| Compound | System | Functional | Remark | Result |
|---|---|---|---|---|
| α-cristobalite SiO2(101) with 4.9 NH2 per nm² | band of the N-C stretch of CH3 bonded to N (mixed with the N-C stretch of CH2 bonded to C and N; skeletal bend at Hf bonded to five N; the higher in wavenumber of 2 such; one mode per cell) at the reacting site after the step N-H* + Hf(NEtMe)4 → N-Hf(NEtMe)3* + HNEtMe, 1.6 nm² cell | PBEsol | not checked against measurements; one of several forms of this termination; the product may have lower forms; rough, from few k-points | infrared intensity per cell, sum of the two in-plane polarizations 40 km/mol |
| bare p(2x2) Si(100) slab with buckled Si–Si dimers | band of the Si-N stretch of N bonded to two C, Hf and Si (mixed with the skeletal bend at N bonded to two C, Hf and Si; one mode per cell) at the reacting site after the step Hf(NEtMe)4 → Hf(NEtMe)3* + NEtMe*, 1.2 nm² cell | r2SCAN+rVV10 | not checked against measurements; this method's intensities are noisy on Si and Ge, and weak ones by twofold or more; the product may have lower forms | IIR per cell (E ⊥ surface) 5.5 km/mol |